DFT results

crystal  system  theory  remark  ΔΔE_ads vs. clean surface (positive = weaker binding) [eV]
MoOCl4 adsorbed on Mo(110) with a precoverage of 10.7 CO nm⁻²  1.12 nm² cell  r2SCAN+rVV10//rev-vdW-DF2  the same calculation in rev-vdW-DF2 missed its lab check on clean surfaces; a pose with a barely broken bond is lower; an adsorbed state may be short-lived; it may split as it lands; it binds differently on the clean surface  6.40
CH3CH2OH(ads) on Ru(0001) at a preadsorbed hfac coverage of 1.3 nm⁻²  1.59 nm² cell, hfac: hexafluoroacetylacetonate  RPBE//rev-vdW-DF2  the same calculation in rev-vdW-DF2 missed its lab check on clean surfaces; the clean surface's cell may differ in width  -0.30